HLE16 gives IrSeSO8 in Cm a calculated energy band gap of 0.00 eV.
HSE03+SOC predicts that Au₅Zn₃ in P4/mmm has a calculated energy band gap of 0.00 eV.
r²SCAN+D3(BJ) predicts that Sr4Se3 in R-3m (on the lattice of Ca4Se3) has a calculated energy band gap of 0.00 eV.
hybrid DFT (HSE06) gives Ni₃P₂ in P4/mbm (under 6 GPa pressure) a calculated energy band gap of 0.00 eV.
hybrid DFT (HSE06) gives SnPt₃S₈ in C2/m a calculated energy band gap of 1.47 eV.
hybrid DFT (HSE06) predicts that RuPd₃Ir₂Si₃ in Cm has a calculated energy band gap of 0.00 eV.
DFT (LDA) predicts that Hf₂PtSe₆ in R3̄ has a calculated energy band gap of 0.64 eV.
DFT (r2SCAN) predicts that In4AlN4As in R3m (+1.2% uniaxial strain along [0001]) has a calculated energy band gap of 0.00 eV.